Calculated properties

AlH3(N(CH3)3) adsorbed on Mo(110) precovered with 2.9 (CH3)3CN per nm², supercell area of 1.75 nm² by optB88-vdW//rev-vdW-DF2 (remark: the same calculation in rev-vdW-DF2 missed its lab check on clean surfaces; it may split as it lands; an adsorbed state may be short-lived; the clean surface's cell may differ in width) => change in adsorption energy from the clean surface (positive if weaker) 0.82 eV
CHOH adsorbed on a Ru(0001) slab already carrying 3.1 Me-amd per nm², 1.59 nm² cell, Me-amd: N,N'-dimethylacetamidinate by r2SCAN+rVV10//rev-vdW-DF2 (remark: the same calculation in rev-vdW-DF2 missed its lab check on clean surfaces; an adsorbed state may be short-lived; the clean surface's cell may differ in width) => change in adsorption energy from the clean surface (positive if weaker) 0.26 eV
BH₃ adsorbed on Rh(111) precovered with hexafluoroacetylacetonate at 1.3 per nm², 1.57 nm² cell, hfac: hexafluoroacetylacetonate by RPBE//rev-vdW-DF2 (remark: the same calculation in rev-vdW-DF2 missed its lab check on clean surfaces; the clean surface's cell may differ in width) => change in adsorption energy from the clean surface (positive if weaker) 0.03 eV
CHOH on (111)-oriented iridium with a preadsorbed MeCp density of 1.9 × 10¹⁴ cm⁻², supercell area of 1.61 nm² by RPBE//rev-vdW-DF2 (remark: the same calculation in rev-vdW-DF2 missed its lab check on clean surfaces; the clean surface's cell may differ in width) => change in adsorption energy from the clean surface (positive if weaker) 0.30 eV
SiH₃ adsorbate on Co/Si-terminated CoSi(100) with a preadsorbed Me-amd density of 3.2 nm⁻², 1.56 nm² cell, Me-amd: N,N'-dimethylacetamidinate by RPBE//rev-vdW-DF2 (remark: the same calculation in rev-vdW-DF2 missed its lab check on clean surfaces; the layer has a lower arrangement that the search missed; the clean surface's cell may differ in width) => change in adsorption energy from the clean surface (positive if weaker) 0.84 eV